DFT results

## amorphous-phase InGaZnO4, Ga atom (bonded to 6 O; 3.98 Å from the defect) at an O vacancy (charge +2; the missing O was bonded to 3 In and 1 Ga; nearest metals In at 2.1 Å, Ga at 2.3 Å, In at 2.5 Å, In at 3.0 Å and Ga at 3.3 Å)
HSE06 on r²SCAN geometries results
remark: such values missed their lab check; a learned potential made the glass; includes a lasting rearrangement of the glass
⁷¹Ga quadrupole coupling constant (C_Q): 15.2 MHz